First-principles data

Task: estimate the PBEsol ΔSCF on r2SCAN+rVV10 geometries result for a C atom (in C3H7O2; bonded to 3 H and C) of reacted EtCOOH (turned into C3H7O2 (with H from the slab, on Si)) on Si0.5Ge0.5(100)(2×1) surface with one hydrogen atom bonded to each end of every dimer (surface concentration Γ = 0.82 nm⁻²) (remark: one random arrangement of the alloy; other products may be lower).
Answer: C 1s core ionization energy (relative to the vacuum level of the surface with no adsorbate, calibrated using one experimental peak) 289.77 eV

Q: What does ωB97M-V//ωB97X-D3(BJ) give for the EI fragmentation TiS + e⁻ → S⁺ + Ti + 2e⁻ in the gas phase (remark: not checked against measurements; a ground state's spin is unsure)?
A: The thermochemical threshold at 0 K is 14.76 eV.

Task: estimate the ωB97M-V/C-PCM//B3LYP-D4 result for the aqueous cleavage of the Ge-Ge bond of GeH2(GeH3)-GeH3 (a cluster model of germanium) by water (helped by NH3) (3 further explicit waters, etchant at 1 mol/L, direct path with no adduct) (remark: this method missed its lab check; ωB97M-V's barriers for Ge and SiGe are far above those from measured etch rates).
Answer: overall free-energy barrier ΔG‡ (25 °C, largest climb from the reactants or any earlier minimum) 148.2 kJ/mol and log10 of the Eyring rate constant per bond (s⁻¹) at 25 °C and 1 M etchant -13.2

Task: estimate the rev-vdW-DF2//r2SCAN+rVV10 result for an inhibitor layer of (diethylamino)trimethylsilane (bound by SiMe3(NEt2) → SiC7H18N* + ½ H2) on bare TiN(100) (1.78 nm² cell) (remark: r2SCAN+rVV10 missed its lab check on layers' densities and losses; this layer may not form).
Answer: number of molecules per unit area at saturation (until sites run out or further molecules gain over 0.5 eV less than the first) 1.7 molecules per nm²

Task: estimate the r2SCAN with semicore states result for a Ga atom (bonded to 4 O at 1.83 to 1.94 Å) in amorphous In-Ga oxide (In:Ga = 1:1) (defect-free, quenched sample 1) (remark: such values missed their lab check; a learned potential made the glass).
Answer: nuclear quadrupole coupling constant C_Q of ⁷¹Ga 13.6 MHz

Q: What does r²SCAN give for an O atom (neighbours In at 2.11 Å (which has 6 O), In at 2.12 Å (4 O), Zn at 2.13 Å (4 O), In at 2.28 Å (3 O); 3.35 Å from the defect) at an O vacancy (charge 0; the missing O was bonded to 3 In; nearest metals In at 1.3 Å, In at 1.9 Å, In at 2.5 Å, In at 3.6 Å and In at 3.6 Å) in amorphous In-Ga-Zn-O (In:Ga:Zn = 10:1:1) (remark: not checked against measurements; a learned potential made the glass; includes a lasting rearrangement of the glass; with the core hole its sign may differ)?
A: The initial-state contribution to the O 1s binding energy shift from the average over O atoms in the defect-free film is 0.67 eV and the O 1s binding energy shift in the initial-state approximation, relative to the same atom without the defect is 0.80 eV.

Task: estimate the GGA-PBEsol result for V_O defect in a stack of a-SiO2 sandwiched between TaN(001) electrodes, with added O at an areal density of 4.0 nm⁻² (2.0 Å from the outermost atomic plane of the electrode at interface 2, coordinated by 1 Si and 1 Ta, 8.0×10¹³ cm⁻²) (remark: one site in one model; not checked against measurements).
Answer: defect formation energy at the electrode Fermi level, referenced to O2 molecules 5.27 eV and energy change on moving this site's O atom to the closer interface (negative if energetically favorable) 1.84 eV

Q: What does rev-vdW-DF2 give for the loss of one H atom from adsorbed BHF to the Mo(111) surface, leaving BF* and H* (remark: this method missed its lab check)?
A: The transition-state energy relative to the adsorbed reactant is 0.18 eV.

Q: What does GGA-PBEsol give for cluster of 3 Rh atoms on W(110) (lowest-energy structure found, unreacted with the surface) (remark: the same calculation in r2SCAN+rVV10 missed its lab check)?
A: The per-atom dissociation energy of the supported cluster into isolated adatoms is 0.12 eV, the dissociation energy for loss of one atom as an isolated adatom is 0.27 eV, the energy per metal atom referenced to the bulk phase of the metal is -0.53 eV and the binding energy per atom relative to free atoms (positive = bound) is 7.20 eV.

Q: What does DD-RSH-CAM give for gadolinium substituting for lithium in LiNbO3-type LiTaO3?
A: The PL band width W(300 K) for hole capture by the +1 state is 0.66 eV.

Task: estimate the r2SCAN + Boltzmann transport with a constant mean free path result for hexagonal SrAlGe (strontium aluminum germanide) (P-6m2) (r²SCAN geometry) (remark: not checked against measurements; the lattice has imaginary phonons at 295 K in one or more functionals).
Answer: three-axis average of the transverse orbital MR at a field-mean free path product of 100 T nm 0.49 %, three-axis average of the transverse orbital MR at a field-mean free path product of 1000 T nm 23 %, orbital LMR at B × MFP = 100 T nm (mean of three axes) 0.25 % and orbital LMR at B × MFP = 1000 T nm (mean of three axes) 12 %

Task: estimate the PBEsol ΔSCF on r2SCAN+rVV10 geometries result for a C atom (bonded to 3 H and N; C-N 1.48 Å) of intact adsorbed (3-dimethylaminopropyl)dimethylindium on pristine am-InGaZnO4 surface (surface concentration Γ = 0.86 nm⁻²) (remark: not checked against measurements; one small patch, and a learned potential made the glass; partly dissociated, with a bond stretched by over 18%; at best metastable, as a reacted form is lower).
Answer: core-level C 1s binding-energy shift (relative to C bonded to 3 H and N in gaseous InMe2(dmp)) 0.70 eV

Task: estimate the binary-encounter-Bethe (BEB) theory on Hartree-Fock orbitals with an ωB97M-V threshold result for gaseous Mo(O)H (name: hydridooxomolybdenum) (remark: not checked against measurements; Hartree-Fock's electronic state may differ from DFT's).
Answer: total ionisation cross section σ_ion for 70 eV electrons 6.54 Å², total ionisation cross section σ_ion for 100 eV electrons 6.43 Å², total ionisation cross section σ_ion for 200 eV electrons 5.26 Å², total ionisation cross section σ_ion for 500 eV electrons 3.18 Å² and total ionisation cross section σ_ion for 1000 eV electrons 1.95 Å²

Q: What does HSE06 + Boltzmann transport with a constant mean free path give for hexagonal Ni2Ta9S6 (nickel tantalum sulfide) (P-62m) (r²SCAN geometry) (remark: the same calculation in r2SCAN missed its lab check; so anisotropic that a polycrystal's value can lie far from the mean)?
A: The weak-field ordinary Hall coefficient at 295 K with the magnetic field along the a axis is -9.15 ×10⁻¹⁰ m³/C, the ordinary Hall coefficient R_0 in the low-field limit (T = 295 K, H ∥ c, negative for electrons) is 54.9 ×10⁻¹⁰ m³/C and the ordinary ⟨R_H⟩ (295 K, B → 0, orientation average) is 12.2 ×10⁻¹⁰ m³/C.

Q: What does r2SCAN + Boltzmann transport with a constant mean free path give for BaRh2B2 (I4/mmm) (r2SCAN structure) (remark: this method missed its lab check; the mean Hall coefficient's sign depends on the scattering that is assumed; the bands' parts of the mean Hall coefficient nearly cancel, so unequal scattering could change even its sign)?
A: The weak-field ordinary Hall coefficient at 295 K with the magnetic field along the a axis is -6.40 ×10⁻¹⁰ m³/C, the ordinary Hall coefficient R_0 in the low-field limit (T = 295 K, H ∥ c, negative for electrons) is 18.7 ×10⁻¹⁰ m³/C and the ordinary ⟨R_H⟩ (295 K, B → 0, orientation average) is 1.96 ×10⁻¹⁰ m³/C.

Task: estimate the B2GP-PLYP-D3(BJ)//ωB97X-D3(BJ) result for the gas-phase ion-pair formation e⁻ + Mg(NMe2)(OH) → Mg(OH)⁺ + NMe2⁻ + e⁻ (remark: not checked against measurements).
Answer: thermochemical threshold at 0 K 9.84 eV

Q: What does r2SCAN with HSE06 band edges give for gold at an interstitial site in c-Si (best-case growth conditions for incorporation, μ_Au = -0.02 eV with the elemental standard state as zero) (remark: a lower state may be missing; the defect may not keep this charge in a larger cell; not checked against measurements)?
A: The formation energy in the +2 charge state with the Fermi level at the valence band maximum is 2.69 eV.

Q: What does ωB97M-V//ωB97X-D3(BJ) give for gaseous FeOBr (name: bromooxoiron) (remark: the quartet is spin-contaminated, so the true gap may differ much)?
A: The ΔE_elec (quartet − sextet) is 0.18 eV.

Task: estimate the r2SCAN+SOC result for Mg5Hg3 (P63/mcm) (r2SCAN structure).
Answer: average Fermi velocity 8.93 ×10⁵ m/s

Task: estimate the r2SCAN+rVV10 result for an isolated slab with 6 metal-atom layers built from bulk ferroelectric Pca21 Hf0.5Zr0.5O2 in the (001) orientation (polar axis [001], Hf planes alternating with Zr planes, adsorbed F⁻ (positive face) and H⁺ (negative face), each at a coverage of 1 per 26 Å²) (remark: not checked against measurements; sensitive to the arrangement of H; the k-mesh can miss a band edge).
Answer: electron affinity from the bulk CBM at the positive polar surface 2.16 eV and EA (bulk band edge, negative polar face) 2.17 eV

Q: What does r²SCAN give for an O atom (bonded to 3 Ga; 3.18 Å from the defect) at interstitial H (charge +1; as a hydroxyl; nearest metals Ga at 2.5 Å, Ga at 2.5 Å, Ga at 2.7 Å, Ga at 2.7 Å and Ga at 2.8 Å) in amorphous In-Ga-Zn oxide (In:Ga:Zn = 1:4:1) (remark: not checked against measurements; a learned potential made the glass; without the cell's charged background, about 0.2 eV higher per unit of positive charge; with the core hole its sign may differ)?
A: The initial-state contribution to the O 1s binding energy shift from the average over O atoms in the defect-free film is 0.70 eV and the O 1s binding energy shift in the initial-state approximation, relative to the same atom without the defect is 0.17 eV.

Task: estimate the transition-state theory on HSE06-D3(BJ)//r2SCAN+rVV10 result for tetrakis(dimethylamido)hafnium adsorbed on a full inhibitor layer of trichloro(propyl)silane (bound by Si(nPr)Cl3 + H* → SiC3H7Cl2* + HCl; 2.6 per nm²), less one molecule per cell, on amorphous Si3N4 with 4.3 NH2 and 4.3 NH per nm² (1.16 nm² cell) (remark: not checked against measurements; a better pose may have been missed; one patch of a glass that a learned potential made; the slab has a lower form; with estimated vibrations).
Answer: decadic logarithm of the molecular desorption rate constant in s⁻¹ at 150 °C 12.2

Task: estimate the LAK with a full core hole on r2SCAN geometries result for an O atom (of a hydroxyl; neighbours In at 2.19 Å (which has 6 O), In at 2.29 Å (6 O), In at 2.33 Å (6 O); H at 0.992 Å; 0.99 Å from the defect) at interstitial H (charge +1; as a hydroxyl; nearest metals In at 2.7 Å, In at 2.8 Å, In at 2.8 Å, In at 3.0 Å and In at 3.0 Å) in a-In-Ga-O (cation ratio In:Ga = 3:1) (smeared by 1 eV, energy axis anchored to the peak position measured for ZnO) (remark: such values missed their lab check; a learned potential made the glass; includes a lasting rearrangement of the glass).
Answer: photon energy at which the O K-edge absorption cross section first reaches 0.25 Mb 532.85 eV, intensity-weighted mean energy of the O K-edge absorption (528–548 eV) 539.29 eV, O K-edge XAS peak position (1st of 2 peaks) 534.7 eV and O K-edge XAS peak position (peak 2 of 2) 538.0 eV

Q: What does optB88-vdW//r2SCAN+rVV10 give for the reaction Hf(NMe2)4 → Hf(NMe2)3* + NMe2* (Hf(NMe2)4 = tetrakis(dimethylamido)hafnium) at a full inhibitor layer of ethanol (bound by EtOH → C2H5O* + ½ H2; 5.7 per nm²), less one molecule per cell, on bare Ru(0001) surface (1.57 nm² surface unit cell) (remark: not checked against measurements; an unconfirmed saddle; the inhibitors move aside, over an unknown barrier)?
A: The E_TS relative to the separated reactants is 0.61 eV, the energy barrier with respect to the adsorbed state is 1.27 eV and the ΔE_TS, inhibited minus uninhibited surface, each at its best site is 3.17 eV.